DFT results

[GGA-PBE] AsGa2N (No. 156), (11-20) facet, 3.6 Å thick layer: calculated E_gap = 2.1 eV
[r²SCAN] CuScAsCl (R3m), sheet, 1 layer: electronic DOS in a window of about ±0.2 eV centered on the Fermi energy = 0.914 states/eV per atom
[MACE-MPA-0 (machine-learned potential)] GeNiPtSi (No. 11): atomic volume = 15 Å³/atom
[LDA] B20 MnSi (P213): electronic DOS in a window of about ±0.2 eV centered on the Fermi energy = 0.898 states/eV per atom, near-EF spin polarization = -13.79 %, highest spin magnetic moment among all atomic sites = 0.731 μB [experiment: ordered moment = 0.4 μB (B20, for Mn, approximate, helical ordered state)]
[GGA-PBE] BiSb (No. 11), (010) facet, 11.2 Å thick layer: calculated E_gap = 0.2 eV
[PW91] α-cristobalite SiO2 (P41212), (001) surface, 7.1 Å film: ionization potential (IP) = 7.9 eV [experiment: SiO2 (amorphous): ionisation energy = 9.4 eV]
[GGA-PBEsol] InSbSeTe2, neutral vacant Te site (next to 3 Sb) in a sheet, 35-site supercell (remark: doubtful): E_vac − E_CBM = 4.4 eV
[MACE-MPA-0 (machine-learned potential)] Co10Ag3Pd (Pm): formation enthalpy = 0.2 eV/atom